DFT results

RPBE at r²SCAN's lattice gives Si on Hf's site next to Y on Hf's site in monoclinic HfO2 (space group P21/c) (charge -1, C1 symmetry) (remark: the structure may be metastable in r2SCAN) a mean Si–O distance (defect Si to 3 O neighbours) of 1.666 Å.